Simulation summary

Within PBEsol, orthorhombic intermetallic VRuPtAu (space group Pmmm, No. 47) (+3% (100) biaxial strain, out-of-plane dimension fixed) is found to have a magnetic moment per atom of 0.1 μB per atom.